DFT results

## YCoCuGe2 [I-4m2]
r²SCAN results
Y 4d orbital occupancy per atom: 2.2
Y 4d-band center vs. E_F (occupied states): -2.82 eV
Co 3d orbital occupancy per atom: 7.8
Co 3d-band center vs. E_F (occupied states): -2.39 eV
Cu 3d orbital occupancy per atom: 9.7
Cu 3d-band center vs. E_F (occupied states): -3.83 eV

## WRu₃ [Pmmn]
r²SCAN results
W 5d orbital occupancy per atom: 4.8
W 5d-band center vs. E_F (occupied states): -2.86 eV
Ru 4d orbital occupancy per atom: 7.2
Ru 4d-band center vs. E_F (occupied states): -2.90 eV